Calculated properties

thermal ALD of Cu on Cu(111) from Cu(P(CH3)3)Cp, then O2, then H2 (doses: 10 Pa for 2 s then 100 Pa for 10 s then 100 Pa for 10 s, with 5 s purges) was studied in a mean-field microkinetic model on optB88-vdW//rev-vdW-DF2 (worse than guessing on published processes) (remark: this model missed its lab check; the precursor already loosens a ligand as it lands; the model has no sink for the precursor's carbon, so any that stays limits growth; saturation is unsure, as dense layers rebuild the surface; self-limited growth), where its net Cu growth per cycle at 200 °C equals 4.0 atoms/nm², its net Cu growth per cycle at 300 °C equals 3.4 atoms/nm² and its net Cu growth per cycle at 400 °C equals 4.3 atoms/nm².